{"compound": "K3ZrNb2O9", "space_group": "P-3m1, no. 164", "system": "neutral K vacancy defect (site 1 of 2), 30-atom cell, chemical potentials of the pure elements", "method": "PBEsol", "energy of formation [eV]": 4.74}
{"compound": "Y2Ir3Ga", "space_group": "R-3m", "system": "neutral Y-on-Ga antisite, 48-atom cell, from the pure elements", "method": "r2SCAN", "energy of formation [eV]": 1.74}
{"compound": "Ga5N2P3", "space_group": "Cm, no. 8", "system": "neutral Ga vacancy defect (site 5 of 5), 30-atom cell, chemical potentials of the pure elements", "method": "PET-OMat-S (machine-learned potential)", "energy of formation [eV]": 2.94}
{"compound": "Nb6FeRh", "space_group": "Pm-3", "system": "neutral Fe vacancy, 32-atom cell, from the pure elements", "method": "r2SCAN+rVV10", "energy of formation [eV]": 2.92}
{"compound": "NaSrRu2O6", "space_group": "Pmc21", "system": "neutral Na vacancy, 40-atom cell, from the pure elements", "method": "HSE06", "remark": "doubtful: it includes the strain energy of another functional's geometry", "energy of formation [eV]": 3.52}
{"compound": "tetragonal GeP", "space_group": "I4mm", "system": "neutral P interstitial, 32-atom cell, P-rich", "method": "PET-OMat-S (machine-learned potential)", "energy of formation [eV]": 2.17}
{"compound": "Zr4CO", "space_group": "Pnc2, no. 30", "system": "neutral O vacancy defect, 24-atom cell, chemical potentials of the pure elements", "method": "r2SCAN+D3(BJ)", "energy of formation [eV]": 6.26}
{"compound": "Pb7F12Cl2", "space_group": "P-6, no. 174", "system": "neutral Pb vacancy defect (next to 7 F), 42-atom cell, chemical potentials of the pure elements", "method": "r2SCAN+rVV10", "energy of formation [eV]": 5.99}
{"compound": "CrAl", "space_group": "P4/nmm, no. 129", "system": "neutral Al vacancy defect, aluminum-rich, 32 atoms/cell", "method": "LDA", "remark": "doubtful: it includes the strain energy of another functional's geometry", "energy of formation [eV]": 2.66}
{"compound": "K2NaSbCl6", "space_group": "R3, no. 146", "system": "neutral K vacancy defect (site 1 of 2), 30-atom cell, chemical potentials of the pure elements", "method": "HSE06", "energy of formation [eV]": 4.28}
{"compound": "Ag4Br3I", "space_group": "I-42m, no. 121", "system": "neutral Br vacancy defect (site 1 of 2), 32-atom cell, chemical potentials of the pure elements", "method": "HSE06", "remark": "doubtful: it includes the strain energy of another functional's geometry", "energy of formation [eV]": 3.18}
{"compound": "Sr2Pt4AlSi3", "space_group": "P-4m2, no. 115", "system": "neutral Al antisite on the Sr site, 30-atom cell, chemical potentials of the pure elements", "method": "mBEEF", "remark": "doubtful: it includes the strain energy of another functional's geometry", "energy of formation [eV]": 2.98}